Formula & Symmetry & Theory & Calculated optical absorption onset relative to Eg [eV] & Lowest photon energy with direct absorption coefficient α_dir ≥ 10 μm⁻¹ [eV] & α_dir(589 nm) [per μm] & Theoretical maximum power conversion efficiency of a 0.5 μm thick solar cell from direct absorption [%] \\
\hline
monoclinic Sr3Ga2Sb4 & C2/c & r2SCAN+rVV10 shifted to the HSE06 gap & 0.81 & 1.82 & 15 & 9.0 \\